Simulation summary

Formula & Case & Theory & Remark & Fraction of the surface covered by the molecules' van der Waals spheres & Diameter of the widest opening [Å] & Mean height of the molecules' top atoms above the surface [Å] \\
\hline
clean ruthenium (0001) surface & inhibitor layer of (dimethylamino)dimethyl(3,3,3-trifluoropropyl)silane (bound by SiMe2(C2H4CF3)(NMe2) → SiC7H15NF3* + ½ H2), lateral cell area 1.57 nm², 0.6 molecules per square nanometre & r²SCAN+rVV10 & - & 0.36 & 7.5 & 5.4 \\
amorphous Si$_3$N$_4$ with surface densities of 4.3 NH$_2$ and 4.3 NH per nm² & inhibitor layer of CF3C2H4SH (bound by CF3C2H4SH + NH2* → C3H4SF3* + NH3), lateral cell area 1.16 nm², 0.9 molecules per square nanometre & r²SCAN+rVV10 & one patch of a glass that a learned potential made; the slab has a lower form; this layer may not form & 0.27 & 8.1 & 3.3 \\